Within r2SCAN+rVV10, one Co atom on free-standing graphene with a divacancy (at the transition state for passing through) (remark: the spin state depends on the k-mesh) is found to have a Hirshfeld moment of Co of 1.43 μB and a net spin moment of 1 μB.